First-principles data

Br-modified Si(100) (8.5 Br atoms/nm² added to the clean p(2×2) buckled-dimer surface), recoil ejection of Br from the surface, kick along the outward normal to the Br atom, which has 1 Br-Si bond to the surface and is outermost, 1.18 nm² cell at 0 K, one trajectory after a recoil of 3.668 eV, the departing fragment being the kicked atoms with any ligands that hung on them, less any that have broken away by r2SCAN molecular dynamics → force pulling the departing fragment back (at 356.63 fs) -0.27 eV/Å, force pulling the departing fragment back (at 436.13 fs) -0.01 eV/Å
initially clean W(110) surface with H at a coverage of 10.6 × 10¹⁴ cm⁻², recoil ejection of WH from the surface, 11.46 eV outward recoil normal to the surface applied to all of WH including shared ligands, one trajectory, 10 W-W, 2 W-H, 2 H-W bonds to the surface, W 1.06 Å below the highest atom, A = 0.85 nm², T = 0 K, fragment tracked as kicked atoms plus retained ligands, lost pieces excluded by r2SCAN molecular dynamics → force pulling the departing fragment back (at 170.28 fs) 0.32 eV/Å, force pulling the departing fragment back (at 222.61 fs) 0.49 eV/Å, force pulling the departing fragment back (at 281.18 fs) 0.21 eV/Å
initially bare monoclinic HfO2(-111), then modified (O replaced by 2 F: 0.8 per nm²), recoil ejection of HfF from the surface, kick along the outward normal to the group HfF as a whole with ligands that it shared with its neighbours, which has 5 Hf-O, 1 Hf-F and 1 F-Hf bonds to the surface and whose Hf lies 1.23 Å below the highest atom, 1.31 nm² cell at 0 K, one trajectory after a recoil of 19.28 eV, the departing fragment being the kicked atoms with any ligands that hung on them, less any that have broken away by r2SCAN molecular dynamics (remark: may be off, as the trajectory didn't conserve energy well) → force pulling the departing fragment back (at 13.57 fs) 6.39 eV/Å, force pulling the departing fragment back (at 24.88 fs) 7.07 eV/Å, force pulling the departing fragment back (at 39.9 fs) 6.79 eV/Å, force pulling the departing fragment back (at 56.87 fs) 6.96 eV/Å, force pulling the departing fragment back (at 79.72 fs) 6.02 eV/Å, force pulling the departing fragment back (at 109.13 fs) 3.64 eV/Å